Simulation summary

Q: What does DFT-r2SCAN give for LaSrKF₆ (space group Imm2)?
A: The magnetic moment is 0.0 μB/atom.

Task: estimate the DFT-r2SCAN result for Eu₂BrClF₂ (space group P4mm) (remark: the magnetic order is undecided).
Answer: max. atomic moment 6.78 Bohr magnetons, μ_0M_s 1.32 T and energetic preference for ferromagnetism over the lowest-lying alternative ordering 0.0 meV per magnetic atom

Task: estimate the PBE saddle and defect formation energies result for Y-doped Al (0.09% Y, grain size d = 120 nm, Σ5(310) GBs).
Answer: host diffusion activation energy Q_GB in the covered boundary 1.05 eV

Q: What does r²SCAN+rVV10 give for the (121) surface of Au₂La (space group Imma)?
A: The surface energy per unit area is 1.1 J/m².

Task: estimate the r²SCAN result for a 4H-SiC crystal grown in hydrogen (10^0 bar, 1800 °C, anion share 0.7) with Al incorporated at 10^19.9 cm⁻³ (remark: hydrogen from H2 or its compound with the anion, whichever gives it the lower chemical potential).
Answer: decimal logarithm of the hole number density per cubic centimetre 19.25, log10 of the compensating charge density in e/cm³ 15.16 and chemical potential excess over saturation -0.301 eV

Q: What does DFT (LDA) give for W₃V₇Si₆ (space group P6̄2m)?
A: The ρ_calc is 8.69 g/cm^3 and the D(E_F) is 0.59 per eV per atom.

Q: What does r²SCAN+rVV10 give for ScLuBaTe₄ (space group Pnma)?
A: The magnetic moment is 0.0 μB/atom.

Task: estimate the DFT-r2SCAN result for Pd3H2 (space group P-3m1).
Answer: heat of formation 0.0 eV per atom